First-principles data

compound; symmetry; method; rms vibrational amplitude of K in the a direction at 298 K [Å]; rms displacement of K along the b axis at 298 K [Å]; root mean square atomic displacement (K, ∥ c, 298 K) [Å]; rms vibrational amplitude of V in the a direction at 298 K [Å]; rms displacement of V along the b axis at 298 K [Å]; root mean square atomic displacement (V, ∥ c, 298 K) [Å]
VK2As2; Ibam; r²SCAN+rVV10; 0.157; 0.161; 0.143; 0.116; 0.115; 0.095